1. FeNi3 [Pmmn, orthorhombic]: PET-OMat-S (machine-learned potential) relative energy E_rel (reference: P2/m structure) -28.62 meV per atom
2. B2 AlCo: WC (remark: doubtful: it includes the strain energy of another functional's geometry) relative energy E_rel (reference: P2/m structure) -185.2 meV per atom
3. TaW [Pm-3m]: DFT-PBEsol (remark: doubtful: it includes the strain energy of another functional's geometry) relative energy E_rel (reference: P2/m structure) -44.65 meV per atom